## NbPt3S3Se5 in P3m1, under uniaxial strain of +2.25% in the [0001] direction, other dimensions fixed
rVV10 results
density of states within about 0.4 eV of the Fermi level: 0.346 states/eV per atom
energy relative to the unstrained cell: 1.126 meV/atom
uniaxial stress, positive in tension: 0.717 GPa

## Ge3In2Te6 in R-3m
optB88-vdW results
density of states within about 0.4 eV of the Fermi level: 0.287 states/eV per atom

## TiNi4Zn2Ge in Immm
optB88-vdW results
density of states within about 0.4 eV of the Fermi level: 0.545 states/eV per atom

## HfNb3O8 in R-3m
HSE06 results
density of states within about 0.4 eV of the Fermi level: 0.527 states/eV per atom

## Al2TeSe in Ima2
vdW-DF-cx results
density of states within about 0.4 eV of the Fermi level: 0.084 states/eV per atom

## Nb2MnSe4 in C2/m, FM state
r2SCAN results
density of states within about 0.4 eV of the Fermi level: 0.361 states/eV per atom
spin polarisation near the Fermi level: 28.93 %
largest spin moment on one atom: 4.140 μB

## BiInSb2Te6 in C2, C2 ordering, 58% unlike pairs
HSE06 results
density of states within about 0.4 eV of the Fermi level: 0.357 states/eV per atom

## Ti6NbAl5 in P2/m, +1.5% shear, axes [100] and [010]
TM results
density of states within about 0.4 eV of the Fermi level: 0.825 states/eV per atom